When Zn-alloyed rock-salt MgO containing 8 Zn in place of Mg per 16 formula units (one special quasirandom structure, stress-free geometry, space group P1, pseudocubic a ≤ b ≤ c, mechanically clamped single domain at 0 K) is calculated with LDA (remark: not checked against measurements; r2SCAN+rVV10 misses the rise in permittivity seen in real (Be,Mg)O films), the ΔD/(ε_0 ΔE) along b between E = ±1 MV/cm is 15.1, the induced polarization ΔP along b at E = 1 MV/cm is 1.25 μC/cm2 and the ESD at 1 MV/cm along b is 0.63 J/cm³.
When rutile TiO2–SnO2 with (100) superlattice ordering (7 + 1 cation monolayers per repeat, unstressed cell, P2, axes along the ideal rutile cell, single domain, 0 K, clamped (fixed strain)) is calculated with GGA-PBEsol (remark: the same calculation in r2SCAN+rVV10 missed its lab check; the rutile cell can't hold a distortion that may lower it; functionals disagree on whether it's polar; the cell is polar, so this may be a frozen ferroelectric's response; undoped rutile TiO2 comes out much too soft), the dielectric constant perpendicular to the layers from a finite difference between ±1 MV/cm is 74.4, the field-induced out-of-plane polarization at 1 MV/cm is 6.50 μC/cm2 and the capacitive energy density with an electric field of 1 MV/cm across the layers is 3.24 J/cm³.
We ran LDA on rutile-phase TiO2 containing 3 Ta and 1 Li in place of Ti atoms per 16 formula units (lowest-energy configuration found, relaxed at zero stress, space group Cm, ideal rutile axes a ≤ b, single domain, clamped, 0 K) (remark: the same calculation in r2SCAN+rVV10 missed its lab check; the rutile cell can't hold a distortion that may lower it; functionals disagree on how polar it is; the cell is polar, so this may be a frozen ferroelectric's response; undoped rutile TiO2 comes out much too soft) and found that its ΔD/(ε_0 ΔE) along b between E = ±1 MV/cm is 129, its induced polarisation along the b axis at 1 MV/cm, in the stiffer sense is 11.26 μC/cm2, its energy storage density at 1 MV/cm along b, in the stiffer direction is 5.25 J/cm³, its P(1 MV/cm) − P(0) along the softer sense of b is 11.47 μC/cm2 and its W_st (1 MV/cm, E ∥ b, softer sense) is 5.36 J/cm³.
We ran r²SCAN+rVV10 with PBEsol's Born charges and ε∞ on rutile TiO2–SiO2 with (101) superlattice ordering (3/1 cation-layer stacking, stress-free P21/c structure, axes of ideal rutile, monodomain, clamped-cell response at 0 K) (remark: this method missed its lab check; undoped rutile TiO2 comes out much too soft) and found that its dielectric constant perpendicular to the layers from a finite difference between ±1 MV/cm is 86.2, its field-induced out-of-plane polarization at 1 MV/cm is 7.54 μC/cm2 and its capacitive energy density with an electric field of 1 MV/cm across the layers is 3.71 J/cm³.